r2SCAN gives Cr$_{2}$ErSi$_{2}$ in I4/mmm, #139 a net moment without 4f moments of 0.00 μB per formula unit.
r2SCAN+rVV10 gives SmAm₄Se₅ in R-3m a net moment without 4f moments of 27.80 μB per formula unit, a magnetisation without 4f moments of 1.22 T and a spin polarisation at Fermi level percent without 4f moments of 38.
r2SCAN+U predicts that TbMnO4 in I41/amd has a net moment without 4f moments of 0.00 μB per formula unit.
r2SCAN gives UNd$_{2}$S$_{5}$ in Pnma, #62 a net moment without 4f moments of 2 μB per formula unit and a magnetisation without 4f moments of 0.13 T.
r2SCAN gives ReTmSr$_{2}$O$_{6}$ in Fm$\bar{3}$m, #225 (remark: 4f levels left out) a net moment without 4f moments of 2 μB per formula unit, a magnetisation without 4f moments of 0.17 T and a spin polarisation at Fermi level percent without 4f moments of 100.
r2SCAN predicts that Ru$_{2}$HoBa$_{3}$O$_{9}$ in P6$_{3}$/mmc, #194 has a net moment without 4f moments of 0.00 μB per formula unit.
r2SCAN gives Dy in R-3m a net moment without 4f moments of 0.00 μB per formula unit.
r2SCAN predicts that TmRh3B in Pm-3m has a net moment without 4f moments of 0.46 μB per formula unit, a magnetisation without 4f moments of 0.075 T and a spin polarisation at Fermi level percent without 4f moments of 6.
r2SCAN predicts that Ga$_{4}$Pr$_{9}$ in I4/m, #87 has a net moment without 4f moments of 0.00 μB per formula unit.
r2SCAN gives In$_{4}$Ni$_{2}$Tb$_{5}$ in Pbam, #55 a net moment without 4f moments of 0.00 μB per formula unit.
r2SCAN predicts that CdFe$_{13}$Pr$_{6}$ in I4/mcm, #140 has a net moment without 4f moments of 30.65 μB per formula unit, a magnetisation without 4f moments of 0.91 T and a spin polarisation at Fermi level percent without 4f moments of -40.
r2SCAN+U gives HoCrO4 in I4122 a net moment without 4f moments of 1 μB per formula unit and a magnetisation without 4f moments of 0.15 T.
r2SCAN+rVV10 predicts that Pr$_{6}$Cs$_{4}$C$_{2}$I$_{13}$ in I4$_{1}$/amd, #141 has a net moment without 4f moments of 0.98 μB per formula unit, a magnetisation without 4f moments of 0.011 T and a spin polarisation at Fermi level percent without 4f moments of -11.
r2SCAN+U gives BaSmCuO$_{5}$B in P4bm, #100 a net moment without 4f moments of 0.00 μB per formula unit.
r2SCAN+rVV10 gives UDyPb$_{2}$S$_{6}$ in R3, #146 a net moment without 4f moments of 0.00 μB per formula unit.
r2SCAN gives CoNdSb$_{3}$ in Pbcm, #57 a net moment without 4f moments of 0.00 μB per formula unit.